DFT results

Calculations on Y₈AgIn₇O₂₄ [No. 2] with G₀W₀@r2SCAN, before the exciton yield a computed G0W0 band gap without excitonic effects of 2.42 eV. With G₀W₀@r2SCAN, before the exciton, we obtain for Zn15Hf16RuO48 [R3] a computed G0W0 band gap without excitonic effects of 3.39 eV. With G₀W₀@r2SCAN, before the exciton, we obtain for TiSn2O6 [Pbcn] a computed G0W0 band gap without excitonic effects of 4.49 eV. Calculations on TiSn₃O₈ [No. 3] with G₀W₀@r2SCAN, before the exciton yield a computed G0W0 band gap without excitonic effects of 4.61 eV. Calculations on orthorhombic Pr₂SiO₄Te with G₀W₀@r2SCAN, before the exciton (remark: 4f levels left out) yield a computed G0W0 band gap without excitonic effects of 3.69 eV. With G₀W₀@r2SCAN, before the exciton, we obtain for ZrO₂ [No. 164] a computed G0W0 band gap without excitonic effects of 6.03 eV. With G₀W₀@r2SCAN, before the exciton, we obtain for CaSnO₃ [No. 62] a computed G0W0 band gap without excitonic effects of 4.87 eV. With G₀W₀@r2SCAN, before the exciton, we obtain for Cs3TlW2S8 [Pc] a computed G0W0 band gap without excitonic effects of 3.53 eV. Calculations on RaO [Fm-3m] with G₀W₀@r2SCAN, before the exciton yield a computed G0W0 band gap without excitonic effects of 3.57 eV. Calculations on RaBa3SrO(O2)4 [P4/nmm] with G₀W₀@r2SCAN, before the exciton yield a computed G0W0 band gap without excitonic effects of 4.73 eV. Calculations on CaAl2ThO6 [P21/m] with G₀W₀@r2SCAN, before the exciton yield a computed G0W0 band gap without excitonic effects of 7.49 eV. With G₀W₀@r2SCAN, before the exciton, we obtain for InSb3S6 [Cmc21] a computed G0W0 band gap without excitonic effects of 2.15 eV. With G₀W₀@r2SCAN, before the exciton, we obtain for Sc₂IF₅ [No. 123] a computed G0W0 band gap without excitonic effects of 5.36 eV. Calculations on Ac₂MgHfS₆ [No. 14] with G₀W₀@r2SCAN, before the exciton yield a computed G0W0 band gap without excitonic effects of 3.46 eV. With G₀W₀@r2SCAN, before the exciton, we obtain for H₂SiCO [No. 189] a computed G0W0 band gap without excitonic effects of 7.15 eV. Calculations on Se3O4 [P3121] with G₀W₀@r2SCAN, before the exciton yield a computed G0W0 band gap without excitonic effects of 2.95 eV.